First-principles data

With DFT (r2SCAN), we obtain for a Zn atom (bonded to 4 O; 3.50 Å from the defect) at interstitial H (charge -1; as H on metal; nearest metals Zn at 1.6 Å, Zn at 1.7 Å, Zn at 2.7 Å, Zn at 3.0 Å and Zn at 3.0 Å) in amorphous oxide with a metal composition of In:Ga:Zn = 1:3:6 (remark: such values missed their lab check; a learned potential made the glass; usually not the lowest form at this charge) a ⁶⁷Zn quadrupole coupling constant (C_Q) of 37.4 MHz and an EFG asymmetry parameter η of 0.71.

With r2SCAN with semicore states, we obtain for a Zn atom (bonded to 5 O at 1.93 to 2.21 Å) in amorphous In-Ga-Zn oxide (In:Ga:Zn = 3:2:1) (defect-free, quenched sample 1) (remark: such values missed their lab check; a learned potential made the glass) a ⁶⁷Zn quadrupole coupling constant (C_Q) of -16.2 MHz.